DFT results

Compound  Symmetry  System  Functional  Remark  Highest phonon wavenumber at q = 0 (without LO–TO splitting) [1/cm]
Ge3Si  C2/m  +3% uniaxial strain along [001], other dimensions held  MACE-MPA-0 (machine-learned potential)  without LO-TO splitting  389